DFT results

Compound & Symmetry & Functional & Remark & Energy relative to the composition-weighted average of BaCoO$_3$ and BaCuO$_3$ in their P63/mmc forms [meV/atom] \\
\hline
Ba2CoCuO6 & P-3m1 & AM05 & doubtful: it includes the strain energy of another functional's geometry & -2.039 \\